CdSnO$_3$ (C2/m), biaxially strained by -1.6% in the (100) plane by PBEsol -> maximum first-shell O–neighbour separation r$_{max}$ 2.340 angstrom, strain along the (100) plane normal 1.357 %
MgZnSiO4 (Imma), +1.2% uniaxial strain along [001] by PBEsol -> maximum first-shell O–neighbour separation r$_{max}$ 1.675 angstrom, mean lateral strain ε$_{lat}$ -0.364 %
Ti2N2O (Cmc21), +1.5% uniaxial strain along [100] by PBEsol -> maximum first-shell O–neighbour separation r$_{max}$ 1.817 angstrom, mean lateral strain ε$_{lat}$ -0.667 %
SnSiO$_4$ (P2), biaxially strained by +2% in the (001) plane by PBEsol -> maximum first-shell O–neighbour separation r$_{max}$ 1.939 angstrom, strain along the (001) plane normal -0.918 %
HfNb$_2$TiO$_8$ (Pm), 2 GPa by r2SCAN -> maximum first-shell O–neighbour separation r$_{max}$ 2.099 angstrom, volume change -0.835 %
TiRuO$_4$ (Pmn2$_1$), uniaxial [001] strain of -0.75% by PBEsol -> maximum first-shell O–neighbour separation r$_{max}$ 1.985 angstrom, mean lateral strain ε$_{lat}$ 0.323 %
MgCd$_2$ZnO$_4$ (Pm), biaxially strained by +1.2% in the (001) plane by PBEsol -> maximum first-shell O–neighbour separation r$_{max}$ 2.232 angstrom, strain along the (001) plane normal -1.346 %
Pb$_3$ZrSn$_2$O$_9$ (Pmm2), biaxially strained by -0.5% in the (001) plane by r2SCAN -> maximum first-shell O–neighbour separation r$_{max}$ 2.218 angstrom, strain along the (001) plane normal 0.472 %